* La6MnBi2 [P-62m, No. 189]: r²SCAN+rVV10 ⟨V_Bader⟩(La) 30.2 Å^3, ⟨V_Bader⟩(Mn) 33.7 Å^3, ⟨V_Bader⟩(Bi) 44.5 Å^3
* SrPt2ZnAl [I-4m2, No. 119]: DFT-r2SCAN ⟨V_Bader⟩(Sr) 17.8 Å^3, ⟨V_Bader⟩(Pt) 29.7 Å^3, ⟨V_Bader⟩(Zn) 13.8 Å^3, ⟨V_Bader⟩(Al) 7.8 Å^3
* BiMnO4 [I41/a, No. 88]: r²SCAN+U ⟨V_Bader⟩(Bi) 16.1 Å^3, ⟨V_Bader⟩(Mn) 7.3 Å^3, ⟨V_Bader⟩(O) 12.9 Å^3
* CuP4N7 [Pmn21, No. 31]: DFT-r2SCAN ⟨V_Bader⟩(Cu) 16.8 Å^3, ⟨V_Bader⟩(P) 3.5 Å^3, ⟨V_Bader⟩(N) 15.4 Å^3
* C24H16N8O12 [P-1, No. 2]: r²SCAN+rVV10 ⟨V_Bader⟩(C) 9.4 Å^3, ⟨V_Bader⟩(H) 5.2 Å^3, ⟨V_Bader⟩(O) 16.8 Å^3, ⟨V_Bader⟩(N) 10.1 Å^3
* BaFe2S3 [Pm, No. 6]: DFT-r2SCAN ⟨V_Bader⟩(Ba) 27.7 Å^3, ⟨V_Bader⟩(Fe) 11.6 Å^3, ⟨V_Bader⟩(S) 27.9 Å^3
* CaYAgTe3 [Cmcm]: r²SCAN+rVV10 ⟨V_Bader⟩(Ag) 21.9 Å^3, ⟨V_Bader⟩(Ca) 15.5 Å^3, ⟨V_Bader⟩(Y) 16.3 Å^3, ⟨V_Bader⟩(Te) 40.6 Å^3
* K8Tl11 [R-3c, No. 167]: DFT-r2SCAN ⟨V_Bader⟩(K) 28.0 Å^3, ⟨V_Bader⟩(Tl) 47.8 Å^3